Formula & Theory & Remark & Result \\
\hline
gas-phase reaction Si(nPr)F3 → SiHF3 + propene & CCSD(T)//PBE0-D3(BJ) & not checked against measurements & ΔH$_{rxn}$ at 298 K 127.2 kJ/mol \\
gas-phase reaction IrCl(PF3)2 + H2 → IrH(PF3)2 + HCl & r²SCAN-D4//PBE0-D3(BJ) & not checked against measurements & ΔH$_{rxn}$ at 298 K 130.9 kJ/mol \\
gas-phase reaction Sc(N(CH3)2)3 → Sc(CH3NCH2)(N(CH3)2) + HN(CH3)2 & r²SCAN+rVV10//PBE0-D3(BJ) & not checked against measurements & Δ$_r$H(298 K) 243.6 kJ/mol \\
the gas-phase reaction CH3CH(CH3)NH2 → CH3CHNH2 + CH3 & optB88-vdW//PBE0-D3(BJ) & - & Δ$_r$H(298 K) 323.7 kJ/mol \\
gas-phase reaction V(tBu)4 → VH(tBu)3 + Me2C=CH2 & PBE0-D3(BJ) & not checked against measurements & ΔH$_{rxn}$ at 298 K 87.5 kJ/mol; ΔrS(298 K, 1 bar) 199 J/(mol K) \\
gas-phase reaction AlMe3 + H2S → AlMe2(SH) + CH4 & ωB97M-V//PBE0-D3(BJ) & not checked against measurements & ΔH$_{rxn}$ at 298 K -119.7 kJ/mol; ΔG$_r$ at 298 K and 1 bar -116 kJ/mol; ΔG$_r$ at 500 K and 1 bar -115 kJ/mol; ΔG$_r$ at 700 K and 1 bar -113 kJ/mol \\
gas-phase reaction BH2(tBu) → BH3 + Me2C=CH2 & ωB97M(2)//PBE0-D3(BJ) & not checked against measurements & ΔH$_{rxn}$ at 298 K 114.6 kJ/mol \\
gas-phase reaction GeH3Me → GeH2 + CH4 & ωB97M-V//PBE0-D3(BJ) & not checked against measurements & ΔH$_{rxn}$ at 298 K 124.4 kJ/mol; ΔG$_r$ at 298 K and 1 bar 83 kJ/mol; ΔG$_r$ at 500 K and 1 bar 56 kJ/mol; ΔG$_r$ at 700 K and 1 bar 29 kJ/mol \\
the gas-phase ligand exchange SiH3N(CH3)2 + Zn(C2H5)2 → SiH2(CH2CH3)(N(CH3)2) + ZnH(C2H5) & r²SCAN-D4//ωB97X-D3(BJ) & not checked against measurements & Δ$_r$H(298 K) -29.7 kJ/mol \\
the gas-phase reaction GeMe3(nPr) → GeHMe3 + propene & CCSD(T)//PBE0-D3(BJ) & not checked against measurements & ΔH$_{rxn}$ at 298 K 105.2 kJ/mol \\
gas-phase reaction Al(CH3CH(CH3)O)(N(CH3)2)2 → Al(N(CH3)2)2 + CH3CH(CH3)O & ωB97M(2)//PBE0-D3(BJ) & not checked against measurements & Δ$_r$H(298 K) 486.9 kJ/mol \\
gas-phase abstraction Ru(EtCp)2 + OH → Ru(cyclo[C(CHCH3)CHCHCHCH])(EtCp) + H2O & ωB97M-V//ωB97X-D3(BJ) & this method missed its lab check on transition metals' reaction enthalpies & Δ$_r$H(298 K) -110.8 kJ/mol; reaction Gibbs energy Δ$_r$G at 100 °C and 1 bar -119.6 kJ/mol; reaction Gibbs energy Δ$_r$G at 200 °C and 1 bar -121.9 kJ/mol; reaction Gibbs energy Δ$_r$G at 300 °C and 1 bar -124.3 kJ/mol; reaction Gibbs energy Δ$_r$G at 400 °C and 1 bar -126.7 kJ/mol \\
gas-phase reaction V(NEtMe)4 → VH(NEtMe)3 + MeN=CHMe & ωB97M(2)//PBE0-D3(BJ) & not checked against measurements & ΔH$_{rxn}$ at 298 K 177.9 kJ/mol \\
the gas-phase silylation Ti(N(CH3)2)3Cp + SiH4 → Ti(N(CH3)2)3(SiH3) + CpH & PBE0-D3(BJ)//ωB97X-D3(BJ) & not checked against measurements & Δ$_r$H(298 K) 122.6 kJ/mol \\
the gas-phase reaction AsH2(iBu) → AsH3 + Me2C=CH2 & CCSD(T)//PBE0-D3(BJ) & not checked against measurements & ΔH$_{rxn}$ at 298 K 76.4 kJ/mol \\
the gas-phase ligand exchange B(CH3)3 + AlH3 → BH(CH3)2 + AlH2(CH3) & PW6B95-D3(BJ)//ωB97X-D3(BJ) & not checked against measurements & Δ$_r$H(298 K) 6.2 kJ/mol \\
gas-phase reaction Co(EtCp)2 → Co + [CH3][CH2][C]1[CH][CH][CH]([CH]2[CH][CH][CH][C]2[CH2][CH3])[CH]1 & PBE0-D3(BJ) & not checked against measurements; a ground state's spin is unsure & Δ$_r$H(298 K) 391.8 kJ/mol; entropy change of the reaction at 298 K and 1 bar 156 J/(mol K) \\
the gas-phase reaction CH3CH(CH3)CH(CH3)CH3 → 2 CH3CHCH3 & optB88-vdW//PBE0-D3(BJ) & not checked against measurements & Δ$_r$H(298 K) 322.7 kJ/mol \\
the gas-phase reaction CH3CHCHC(CH3)O → CH3C(O)CHCHCH2 + H & CCSD(T)//PBE0-D3(BJ) & not checked against measurements & Δ$_r$H(298 K) 356.3 kJ/mol \\
gas-phase formation of MoH(O)$_2$I and AlH$_2$I from MoO$_2$I$_2$ and AlH$_3$ via ligand exchange & PW6B95-D3(BJ)//ωB97X-D3(BJ) & not checked against measurements & Δ$_r$H(298 K) -13.5 kJ/mol \\
gas-phase silylation reaction ScCl$_3$ + SiH$_2$Cl$_2$ → Sc(SiHCl$_2$)Cl$_2$ + HCl & CCSD(T)//ωB97X-D3(BJ) & not checked against measurements & Δ$_r$H(298 K) 152.1 kJ/mol \\
the gas-phase ligand exchange MoOCl4 + SiH2I2 → MoOCl3I + SiH2ClI & CCSD(T)//ωB97X-D3(BJ) & not checked against measurements & Δ$_r$H(298 K) -19.0 kJ/mol \\
gas-phase silylation Ir(CH2CHCHCH2)Cp + SiH4 → Ir(CH2CHCHCH2)(SiH3) + CpH & PW6B95-D3(BJ)//ωB97X-D3(BJ) & not checked against measurements & Δ$_r$H(298 K) 204.5 kJ/mol \\
gas-phase reaction Si2Cl6 → 2 SiCl3 & r²SCAN+rVV10//PBE0-D3(BJ) & not checked against measurements & Δ$_r$H(298 K) 289.9 kJ/mol \\